Computed values

- La/P co-substituted rutile TiO<sub>2</sub> (1 La and 1 P per 16 f.u., each replacing one Ti), lowest-energy configuration found, relaxed to zero stress, space group P1, parent rutile axes with a ≤ b: PBEsol on r2SCAN+rVV10 geometries (remark: not checked against measurements; the rutile cell is partly reconstructed; the rutile cell can't hold a distortion that may lower it) average BEC of La along a 4.01 e, bb component of the Born effective charge tensor averaged over La sites 4.25 e, mean cc component of the Born effective charge tensor of La 5.41 e, average BEC of O along a -2.70 e, bb component of the Born effective charge tensor averaged over O sites -2.76 e, mean cc component of the Born effective charge tensor of O -3.19 e